r²SCAN gives HfTiCl$_{6}$ (Fm$\bar{3}$m, #225) a formation energy from the elements of -1.86 eV per atom.
PBEsol gives MgIr2Ga2 (P4/mbm) a formation energy from the elements of -0.46 eV per atom.
PET-OMat-S (machine-learned potential) gives L10 NiPd (P4/mmm) a formation energy from the elements of 0.02 eV per atom.
BEEF-vdW gives Nb3Co2NiSi3 (P3m1) a formation energy from the elements of -0.23 eV per atom.